First-principles data

crystal & system & method & remark & result \\
\hline
Zn substituting for Mo at the (112)[1-10] symmetric tilt grain boundary in C11b MoSi2 & one solute atom per 0.82 nm² & RPBE & not checked against measurements & E_seg,min (from a substitutional site in bulk MoSi₂, negative if bound) -1.03 eV \\
Cu on the Mo site at the coincidence interface between tetragonal MoSi₂(110) and Ti-terminated TiN(111) & 1 solute per 0.71 nm², 4:9 surface unit cell match, twist angle 0.1°, TiN strain 0.9% and 0.6% & RPBE & not checked against measurements; an idealized interface, with no sites tried inside the TiN & E_seg,min (from a substitutional site in bulk MoSi₂, negative if bound) -2.05 eV \\
Cl substituting for Si at the coincidence interface of tetragonal MoSi₂(110) with Ta-terminated WC-type TaN(0001) & 1 solute per 0.71 nm², 4:9 surface unit cell match, twist angle 0.1°, TaN strain 2.8% and 2.5% & PBEsol & not checked against measurements; an idealized interface, with no sites tried inside the TaN & E_seg,min (from a substitutional site in bulk MoSi₂, negative if bound) -1.20 eV \\
Si substituting for Mo at the coincidence interface of tetragonal MoSi2(110) with β-Si3N4(0001) & substituting on the most open Mo site, one antisite atom per 0.53 nm², matched at 3:1 surface cells, rotated by 29.9°, Si3N4 strained by 3.1% and 2.8% & r2SCAN & not checked against measurements; an idealized interface, with no sites tried inside the Si3N4; the two sides sheared, so it depends on the coverage & segregation energy E_seg (zero: solute substituting in bulk MoSi₂, negative: bound) -4.67 eV \\
Cl substituting for Mo at the coincidence interface of tetragonal MoSi2(110) with N-terminated wurtzite AlN(000-1) & 1 solute per 0.71 nm², 4:9 surface unit cell match, twist angle 0.1°, AlN strain -2.8% and -3.1% & r2SCAN & not checked against measurements; an idealized interface, with no sites tried inside the AlN & E_seg,min (from a substitutional site in bulk MoSi₂, negative if bound) -4.51 eV \\